PBE+D3 predicts that Mg$_{4}$As$_{2}$BrCl [P2/m, monoclinic] has an energy relative to the composition-weighted average of Mg$_{2}$AsBr and Mg$_{2}$AsCl in their R-3m forms of 3.426 meV atom⁻¹.